DFT results

gas-phase dissociative ionization e⁻ + SiMe3(CH2Ph) → SiMe3⁺ + CH2Ph + 2 e⁻ by r²SCAN-D4//ωB97X-D3(BJ) (remark: not checked against measurements) -> thermochemical threshold energy at 0 K 9.39 eV
Rh(chd) adsorbed on Rh(111), chd: 1,3-cyclohexadiene by optB88-vdW//rev-vdW-DF2 (remark: the same calculation in rev-vdW-DF2 missed its lab check) -> formation energy (against Rh(s), CH4(g) and H2(g)) 5.49 eV
amorphous In-Ga oxide (In:Ga = 1:5), O atom (bonded to 2 In and 2 Ga; 3.95 Å from the defect) at interstitial H (charge -1; as a hydroxyl; nearest metals Ga at 2.4 Å, Ga at 2.7 Å, In at 2.7 Å, Ga at 2.9 Å and Ga at 3.6 Å) by r2SCAN meta-GGA (remark: not checked against measurements; a learned potential made the glass; metals trap two of the electrons, and in HSE06 such forms are almost never as stable as charge +1; includes a lasting rearrangement of the glass; without the cell's charged background, about 0.2 eV higher per unit of positive charge; with the core hole its sign may differ) -> initial-state O 1s binding-energy shift (relative to its element's mean in the defect-free film) 0.34 eV, initial-state O 1s binding-energy shift (relative to the same atom without the defect) 0.16 eV
pair of neutral C and Sn atoms in vacuum, lowest electronic state found, relative to the separate atoms by scalar-relativistic PBE0 (remark: not checked against measurements) -> interaction energy (1.6 Å apart) -0.200 eV, interaction energy (1.8 Å apart) -2.662 eV
As2 Sc3 [Pnma], r2SCAN structure, axes b < a < c by r²SCAN + Boltzmann transport with a constant mean free path (remark: this method missed its lab check; the mean Hall coefficient's sign depends on the scattering that is assumed; the bands' parts of the mean Hall coefficient nearly cancel, so unequal scattering could change even its sign; so anisotropic that a polycrystal's value can lie far from the mean) -> ordinary weak-field Hall coefficient at 295 K (negative if electron-like) (field along a) -2.82 ×10⁻¹⁰ m³/C, ordinary weak-field Hall coefficient at 295 K (negative if electron-like) (field along b) 5.31 ×10⁻¹⁰ m³/C, ordinary weak-field Hall coefficient at 295 K (negative if electron-like) (field along c) -4.11 ×10⁻¹⁰ m³/C, ordinary weak-field Hall coefficient at 295 K (negative if electron-like) (averaged over directions) -0.539 ×10⁻¹⁰ m³/C
a-Ga-Zn-O (cation ratio Ga:Zn = 1:1), Ga atom (bonded to 4 O at 1.83 to 1.87 Å) (the higher in coupling of 2 such), defect-free, quenched sample 1 by r²SCAN with semicore states (remark: such values missed their lab check; a learned potential made the glass) -> quadrupole coupling C_Q of ⁷¹Ga 6.2 MHz
amorphous InGaZnO4 with a low mass density of 5.53 g cm⁻³, O atom (neighbours Ga at 1.92 Å (which has 4 O), Zn at 1.97 Å (4 O), Zn at 2.01 Å (4 O), In at 2.26 Å (6 O); 2.45 Å from the defect) at an O vacancy holding one H (charge -1; as H on metal; the missing O was bonded to 1 In and 2 Zn; nearest metals Zn at 1.2 Å, In at 1.9 Å, Zn at 2.1 Å, Ga at 3.1 Å and Zn at 3.7 Å) by LAK ΔSCF on r²SCAN geometries (remark: not checked against measurements; a learned potential made the glass; metals trap two of the electrons, and in HSE06 such forms are almost never as stable as charge +1; includes a lasting rearrangement of the glass; without the cell's charged background, about 0.2 eV higher per unit of positive charge) -> core-level O 1s binding-energy shift (relative to its element's mean in the defect-free film) -0.34 eV
bare Si(100) in the p(2×2) buckled-dimer reconstruction, B atom (bonded to 3 Cl, and to Si of the surface) of intact adsorbed BCl3, coverage 0.85 per nm² by PBEsol ΔSCF on r²SCAN+rVV10 geometries (remark: its lab check passed, but had no case like this; at best metastable, as a reacted form is lower) -> core-level B 1s binding energy (from the vacuum level of the adsorbate-free surface, calibrated to one measured line) 195.71 eV
pair of neutral Cr and Rb atoms in vacuum, lowest electronic state found, spin-unrestricted by scalar-relativistic LDA (remark: unlike r2SCAN's) -> net number of unpaired spins (0.35 Å apart) 1, net number of unpaired spins (0.5 Å apart) 1, net number of unpaired spins (1.5 Å apart) 3, net number of unpaired spins (1.6 Å apart) 3
the reaction Ti(CH3NCH2)(N(CH3)2)Cl2* → Ti(N(CH3)2)Cl2* + CH3NCH2* on Al-terminated Al3Ti(110) by harmonic transition-state theory on optB88-vdW//rev-vdW-DF2 (remark: the same calculation in rev-vdW-DF2 missed its lab check on barriers) -> log10 of the forward rate constant in s⁻¹ (200 °C) 9.6, log10 of the forward rate constant in s⁻¹ (300 °C) 10.3, log10 of the forward rate constant in s⁻¹ (400 °C) 10.7, log10 of the backward rate constant in s⁻¹ (300 °C, per site at unit coverages) 10.6
P at the symmetric (11-23)[1-100] tilt GB in Ru (hcp), substituting for Ru, 1.21 solute atoms per nm² by PBEsol + Landauer transport (remark: the same calculation in r2SCAN missed its lab check on pure metals' clean boundaries; may not be converged) -> specific resistance added to the clean boundary's 0.031 fΩ m², specific resistance 0.678 fΩ m², mean electron reflection probability 54.0 %, Landauer conductance per area 0.7957 ×10¹⁵ S/m²
zircon-type HfSiO4, H–vacancy complex (H_{i}–V_{Hf}), charge 0, spin 1/2, about C1 symmetry, nucleus: Si with 4 O at 1.60 to 1.70 Å, 1.7 Å from the atom with the most spin by PBEsol on HSE06 geometries (remark: this charge is never the stable one; the isotropic part lacks core polarization) -> isotropic ²⁹Si hyperfine coupling a 28.0 MHz, axial ²⁹Si hyperfine coupling b (A∥ = a + 2b) -0.66 MHz
bare, unpassivated (10-10) GaN, surface N atom (bonded to 3 Ga, and to Si of the adsorbate; 0.2 Å above the adsorbate-free surface's top heavy atom) beside reacted SiMe3(NMe2) (split into C4H12NSi (on Ga and N) and CH3 (on Ga)), coverage 1.01 per nm² by r²SCAN+rVV10 (remark: other products may be lower) -> shortest bond length N-Ga 1.99 Å, longest bond length N-Ga 2.06 Å, bond length N-Si (to the adsorbate) 1.75 Å
gas-phase dissociation InH2(NMe3) → InH(NMe3) + H by PBE0-D3(BJ)//ωB97X-D3(BJ) (remark: not checked against measurements) -> bond dissociation energy at 0 K 1.63 eV
an isolated pair of neutral B and Mo atoms, lowest electronic state found, spin-unrestricted by scalar-relativistic r²SCAN -> net number of unpaired spins (0.9 Å apart) 3, net number of unpaired spins (1 Å apart) 3, net number of unpaired spins (1.1 Å apart) 3, net number of unpaired spins (1.2 Å apart) 3, net number of unpaired spins (1.3 Å apart) 1, net number of unpaired spins (1.4 Å apart) 1
Si2 V1 [P6_222], free-standing (0001) slab, 0.21 nm thick,, 1 atomic layer, 300 K, current along [11-20] by PBEsol on rescaled r²SCAN geometries (remark: not checked against measurements) -> ballistic conductance per width (Fermi level shifted by -0.2 eV) 4.70 G₀/nm, ballistic conductance per width (Fermi level shifted by -0.1 eV) 4.38 G₀/nm, ballistic conductance per width (Fermi level shifted by +0.1 eV) 3.18 G₀/nm, ballistic conductance per width (Fermi level shifted by +0.2 eV) 3.42 G₀/nm
zinc-blende InP, P-site Si, charge -1, no free-carrier scattering, 1e20 defects/cm³ by PBEsol (partly with r²SCAN force constants) + T-matrix and Boltzmann transport (remark: the same calculation in r2SCAN missed its lab check on dopants that give free carriers; the change in the bonds probably reaches beyond the atoms calculated) -> mean phonon-defect scattering rate from the mass change alone (0.5 THz) 3.7e-05 ns⁻¹, mean phonon-defect scattering rate from the mass change alone (1 THz) 0.00081 ns⁻¹, mean phonon-defect scattering rate from the mass change alone (1.5 THz) 0.0089 ns⁻¹, mean phonon-defect scattering rate from the mass change alone (2 THz) 0.030 ns⁻¹, mean phonon-defect scattering rate from the mass change alone (3 THz) 0.0038 ns⁻¹
adsorbed CH3NCCH2 on the Si-terminated (011) surface of MnP-type RhSi (axis convention b < a < c) by rev-vdW-DF2 -> zero-point energy change on adsorption 0.09 eV, net Bader charge on the adsorbate -1.04 e, work function change on adsorption (one adsorbate per 1.58 nm²) -0.55 eV, highest harmonic wavenumber of the adsorbate 3037 cm-1
the gas-phase reaction AlH2(MeCp) → AlH + MeCpH, MeCpH: 1-methylcyclopentadiene by CCSD(T)//PBE0-D3(BJ) (remark: not checked against measurements) -> reaction enthalpy at 298 K 192.8 kJ/mol
alpha-quartz SiO2, N–B complex (N_{O}–B_{Si}), charge 0, spin 1, about C1 symmetry, nucleus: N with 1 B at 1.63 Å and 1 Si at 1.78 Å, part of the defect and with the most spin by HSE06 hybrid DFT (remark: the ground state is unsure; HSE06, which gave the structure, may spread the hole too far) -> net p spin on the atom (in its PAW sphere) 1.146 electrons
gaseous BMe2(NSi2H6), name: (disilylamino)dimethylborane by ωB97X-D3(BJ) -> zero-point energy 3.727 eV
atomic Cl adsorbed on Si/Ti-terminated C54-TiSi2(131) (axes a < b < c) by detailed balance with unit sticking on optB88-vdW//rev-vdW-DF2 (remark: the same calculation in rev-vdW-DF2 missed its lab check on binding energies) -> log10 of the desorption rate constant in s⁻¹ (200 °C) -31.5, log10 of the desorption rate constant in s⁻¹ (300 °C) -23.6, log10 of the desorption rate constant in s⁻¹ (400 °C) -18.1
In2O3:W (Ia-3, [W] = 9.5×10²⁰ cm⁻³, 3.12% of In sites), periodic array of neutral dopants, site beside 6 O, at the undoped r2SCAN lattice, site symmetry 2, no spin-orbit coupling by r2SCAN meta-GGA (remark: not checked against measurements; another form is close in energy, and other methods may prefer it) -> Fermi level above the conduction band edge (undoped host with as many electrons in jellium) 1.212 eV
AlMe2Cl adsorbed on bare α-MoO3(010), coverage 0.77 per nm², intact by RPBE-D3//r²SCAN+rVV10 (remark: not checked against measurements; the gap nearly closes, so it's sensitive to the cell and method; counts from the monomer, though the vapour can be largely dimers; at best metastable, as a reacted form is lower in r2SCAN+rVV10) -> adsorption energy (negative if bound) -0.70 eV